With PET-OMat-S (machine-learned potential), we obtain for AgIn2PSe2 in I-4m2 a VRH shear modulus G of 18.93 GPa, a Hill Young's modulus EH of 50.22 GPa, an elastic tensor component C11 of 79.59 GPa, an elastic tensor component C12 of 25.63 GPa, an elastic tensor component C13 of 39.90 GPa and an elastic tensor component C33 of 64.70 GPa.

Calculations on TaVAu4Ni2 in C222 with PET-OMat-S (machine-learned potential) yield a VRH shear modulus G of 33.53 GPa, a Hill Young's modulus EH of 94.40 GPa, a νH of 0.407, a polycrystalline P-wave velocity of 3.756 km/s, a transverse sound velocity vt of the polycrystalline aggregate of 1.484 km/s and a Debye temperature ΘD from the average sound velocity of 200.8 K.

With MACE-MPA-0 (machine-learned potential), we obtain for ordered ScAs0.5Sb0.5 in Imma a VRH shear modulus G of 45.02 GPa, a Hill Young's modulus EH of 111.8 GPa, a highest zone-center phonon frequency of the computed cell of 274.6 1/cm, a ΔE vs. R-3m order of 26.40 meV/atom, a νH of 0.241 and a polycrystalline P-wave velocity of 5.067 km/s.

Calculations on Zn3SeTe2 in Cc with PET-MAD-S 1.6 (machine-learned potential) yield a VRH shear modulus G of 25.59 GPa, a Hill Young's modulus EH of 65.66 GPa, a νH of 0.283, a polycrystalline P-wave velocity of 3.905 km/s, a transverse sound velocity vt of the polycrystalline aggregate of 2.148 km/s and a Debye temperature ΘD from the average sound velocity of 239.2 K.

Calculations on Rb2ZnH4 in I4/mmm with DFT (PBEsol) yield a VRH shear modulus G of 13.81 GPa, a Hill Young's modulus EH of 33.54 GPa, an elastic tensor component C11 of 43.14 GPa, an elastic tensor component C12 of 17.38 GPa and an elastic tensor component C13 of 8.84 GPa.

With MACE-MPA-0 (machine-learned potential), we obtain for PdAu6Al in P4/mmm a VRH shear modulus G of 20.06 GPa, a Hill Young's modulus EH of 57.32 GPa, an elastic tensor component C11 of 149.5 GPa, an elastic tensor component C12 of 126.6 GPa, an elastic tensor component C13 of 125.2 GPa and an elastic tensor component C33 of 155.2 GPa.

Calculations on Fe2Co2Si in R-3m with PET-OMat-S (machine-learned potential) yield a VRH shear modulus G of 87.94 GPa, a Hill Young's modulus EH of 228.7 GPa, an elastic tensor component C11 of 356.1 GPa, an elastic tensor component C12 of 139.7 GPa, an elastic tensor component C13 of 95.40 GPa and an elastic tensor component C33 of 347.7 GPa.

Calculations on alpha-cadmium indium selenide (on the lattice of MgIn2Se4) with DFT (PBEsol) yield a VRH shear modulus G of 16.64 GPa, a Hill Young's modulus EH of 43.17 GPa, an elastic tensor component C11 of 50.90 GPa, an elastic tensor component C12 of 34.05 GPa and an elastic tensor component C13 of 27.20 GPa.